DFT results

1. hexagonal Na3Sr3SbAs2 in #189: r2SCAN+rVV10 electron density-of-states effective mass 0.23 m_e, effective DOS Nc (T = 300 K) 2.8e+18 per cm³, energy distance from the lowest conduction band to the next 0.41 eV, hole effective mass mp* 0.59 m_e, DOS effective mass m*_DOS (holes) 0.87 m_e, effective density of states in the valence band at 300 K 2e+19 per cm³
2. Ba3PbO4 in C2/m: r²SCAN E_above_hull 16 meV per atom, cohesive energy per atom 4.95 eV atom⁻¹, crystal density 6.81 g/cm^3, formation energy per atom including spin-orbit coupling -2.388 eV atom⁻¹
3. hexagonal ZrNi2Al3 in #191: r²SCAN formation enthalpy -0.6 eV atom⁻¹
4. trigonal Li3NdSb2 in #164: r²SCAN Pugh ratio (K/G) 1.29, longitudinal wave speed cL 4.26 km/s, transverse wave speed cT 2.63 km/s, mean acoustic wave velocity 2.90 km/s, θD 306 K, minimum lattice thermal conductivity 0.67 W m-1 K-1
5. hexagonal SrAg4In6 in #187: r²SCAN width of the hyperbolic frequency range 0.00 eV, mean interband ε″ (800–2500 nm) 71
6. rhombohedral Ca3ScAl8 in #160: r²SCAN bulk modulus B 68 GPa
7. Hg2PCl2 in C2/m: r2SCAN+rVV10 effective hole mass along a direction 11° from the a axis 0.71 m_e, hole effective mass along the b axis 1.3 m_e, mh* (11° from c*) 3.2 m_e
8. orthorhombic YCuHfS4 in #74: HSE calculated energy gap 1.0 eV
9. orthorhombic Zr3GeB in #63: r²SCAN average volume per atom 18 A^3/atom
10. Li2SrGeSe4 in I-42m: r²SCAN electron effective mass m* 0.41 m_e
11. orthorhombic Mg14ZnMnO16 in #47: r2SCAN+U shifted to the HSE06 gap index of refraction along a at a wavelength of 589 nm 1.76, refractive index nb at 589 nm 1.76, index of refraction along c at a wavelength of 589 nm 1.75
12. orthorhombic Sr2Pd3AsP2 in #71: r²SCAN density of states at the Fermi level 0.30 per eV per atom
13. monoclinic LaPtSnSi in #11: r²SCAN crystal density 8.84 g/cm^3
14. Mg2TiIn4 in I4/mmm: r²SCAN elastic constant C11 111 GPa, elastic constant C12 23.5 GPa, elastic constant C13 51.9 GPa, elastic constant C33 77.1 GPa, elastic constant C44 50.4 GPa, elastic constant C66 43.2 GPa
15. tetragonal Y2CuIn8 in #123: r²SCAN formation enthalpy -0.4 eV atom⁻¹
16. Tl3TeCl in C2/m: r2SCAN+rVV10 me* at 10° from the (100) plane normal 0.27 m_e, electron effective mass along the b axis 0.40 m_e, electron effective mass in a direction tilted 10 degrees from the c axis 0.44 m_e
17. monoclinic Sc5NbN6 in #12: r²SCAN formation enthalpy -2.1 eV atom⁻¹
18. HfRuSi in P-62m: r²SCAN Hf 5d PDOS at EF (states/eV/Hf atom) 0.41, Ru 4d PDOS at EF (states/eV/Ru atom) 0.47, Si 3p PDOS at EF (states/eV/Si atom) 0.19
19. hexagonal Gd2Zn6Ge3 in #189: r²SCAN per-atom electron population of the occupied Gd(5d) states 2.5, centre of gravity of the occupied Gd 5d states with respect to the Fermi energy -2.95 eV, per-atom electron population of the occupied Gd(4f) states 7.1, centre of gravity of the occupied Gd 4f states with respect to the Fermi energy -5.83 eV, per-atom electron population of the occupied Zn(3d) states 10, centre of gravity of the occupied Zn 3d states with respect to the Fermi energy -8.08 eV
20. trigonal ZrTi3C2S2 in #156: r²SCAN R at λ = 450 nm 34 %, R at λ = 550 nm 43 %, R at λ = 633 nm 49 %, R at λ = 650 nm 49 %
21. Cs2Mn3Cl8 in C2/m: HSE calculated min. direct gap 4.96 eV
22. monoclinic Ba3Sb2O6 in #12: r2SCAN shifted to the HSE06 gap calculated onset energy in excess of the band gap Eg 0.06 eV, photon energy at which the direct absorption coefficient reaches 10 μm⁻¹ 3.69 eV, direct absorption coefficient at 589 nm 1.0 per μm, ideal solar cell efficiency for a 0.5 μm thick absorber with direct absorption only 18.7 %
23. triclinic NaSrP3O9 in #2: r²SCAN Pugh ratio (K/G) 1.86, longitudinal wave speed cL 5.37 km/s, transverse wave speed cT 3.00 km/s, mean acoustic wave velocity 3.34 km/s, θD 422 K, minimum lattice thermal conductivity 1.1 W m-1 K-1
24. orthorhombic C6H11N2O4P in #20: r2SCAN+rVV10 shifted to the HSE06 gap long-wavelength refractive index 1.60, optical dielectric constant 2.56, refractive index at a wavelength of 589 nm 1.62, Δn (long-wavelength limit) 0.103, birefringence at 589 nm 0.108, Abbe's number 63